cubic Ag₂O [Pn3̄m] by HSEsol -> calculated energy band gap 1.2 eV; vs lab value: band gap = 1.2 eV